{"compound": "a 6-atom Co cluster on bare β-Si3N4(0001)", "system": "lowest form found, unreacted with the surface", "method": "rev-vdW-DF2", "remark": "the same calculation in r2SCAN+rVV10 missed its lab check; the surface is metastable, as it has a lower form", "Eb = [n E_adatom/slab − E_cluster/slab − (n − 1) E_slab]/n [eV]": 0.01, "energy per atom relative to the bulk metal [eV]": 0.64, "binding energy per atom relative to free atoms (positive = bound) [eV]": 4.53, "ΔE of fission into supported clusters of size 4 and 2 [eV]": -0.32, "ΔE of fission into supported clusters of size 3 and 3 [eV]": -0.78}
{"compound": "a 3-atom W cluster on Rh(111)", "system": "lowest form found, unreacted with the surface", "method": "r2SCAN+rVV10", "remark": "this method missed its lab check; the slab's magnetism may be an artefact", "Eb = [n E_adatom/slab − E_cluster/slab − (n − 1) E_slab]/n [eV]": 0.28, "detachment energy of one atom to an isolated adatom [eV]": 1.02, "energy per atom relative to the bulk metal [eV]": 1.70, "binding energy per atom relative to free atoms (positive = bound) [eV]": 6.65}
{"compound": "2-atom ruthenium cluster adsorbed on the hydrogen-passivated Si0.5Ge0.5(100)-(2×1) surface (one H on every dimer atom)", "system": "lowest-energy isomer located, incl. any surface reaction", "method": "r2SCAN+rVV10", "remark": "this method missed its lab check; an atom lies within the surface; it reacts with the surface, and a lower structure may well be missing", "Eb = [n E_adatom/slab − E_cluster/slab − (n − 1) E_slab]/n [eV]": 0.43, "energy per atom relative to the bulk metal [eV]": 2.12, "binding energy per atom relative to free atoms (positive = bound) [eV]": 4.55}
{"compound": "2-atom ruthenium cluster on the (110) surface of molybdenum", "system": "lowest-energy isomer identified, without surface reaction", "method": "RPBE", "remark": "the same calculation in r2SCAN+rVV10 missed its lab check", "Eb = [n E_adatom/slab − E_cluster/slab − (n − 1) E_slab]/n [eV]": -0.04, "detachment energy of one atom to an isolated adatom [eV]": -0.07, "energy per atom relative to the bulk metal [eV]": 0.24, "binding energy per atom relative to free atoms (positive = bound) [eV]": 5.73}
{"compound": "Co_n (n = 2) on an α-cristobalite SiO2(101) slab carrying 4.9 surface Si-CH3 units per nm²", "system": "lowest-energy isomer identified, without surface reaction", "method": "HSE06+D3(BJ)//r2SCAN+rVV10", "remark": "the same calculation in r2SCAN+rVV10 missed its lab check; rests on an intact structure that is metastable against reacting with the surface; the program warned about an electronic state", "Eb = [n E_adatom/slab − E_cluster/slab − (n − 1) E_slab]/n [eV]": 0.77, "detachment energy of one atom to an isolated adatom [eV]": 1.53}
{"compound": "3-atom palladium cluster on the (0001) surface of cobalt", "system": "lowest-energy isomer identified, without surface reaction", "method": "RPBE", "remark": "the same calculation in r2SCAN+rVV10 missed its lab check", "Eb = [n E_adatom/slab − E_cluster/slab − (n − 1) E_slab]/n [eV]": 0.17, "detachment energy of one atom to an isolated adatom [eV]": 0.32, "binding energy per atom relative to free atoms (positive = bound) [eV]": 3.01}
{"compound": "2-atom Bi cluster on the bare α-Al2O3(0001) surface", "system": "lowest-energy isomer identified, without surface reaction", "method": "r2SCAN+rVV10", "remark": "this method missed its lab check; the flat form isn't level", "Eb = [n E_adatom/slab − E_cluster/slab − (n − 1) E_slab]/n [eV]": 0.93, "detachment energy of one atom to an isolated adatom [eV]": 1.85, "binding energy per atom relative to free atoms (positive = bound) [eV]": 1.82}
{"compound": "Rh3 cluster on H-terminated Si(111) (one H per top Si atom)", "system": "lowest-energy isomer located, incl. any surface reaction", "method": "DFT-PBEsol", "remark": "the same calculation in r2SCAN+rVV10 missed its lab check; it reacts with the surface, and a lower structure may well be missing", "Eb = [n E_adatom/slab − E_cluster/slab − (n − 1) E_slab]/n [eV]": 0.57, "energy per atom relative to the bulk metal [eV]": 0.34, "binding energy per atom relative to free atoms (positive = bound) [eV]": 6.33}